First-principles data

At the LDA against the same mixture relaxed again level, ordered SrTe<sub>0.4</sub>S<sub>0.6</sub> (space group R-3m) (compare: mixture) shows an E(compound) − E(competing-phase mixture) in DFT-LDA of 35 meV/atom.
According to LDA against the same mixture relaxed again, AgLa<sub>6</sub>Sb<sub>5</sub> (space group C2/m) (compare: mixture) has an E(compound) − E(competing-phase mixture) in DFT-LDA of 62 meV/atom.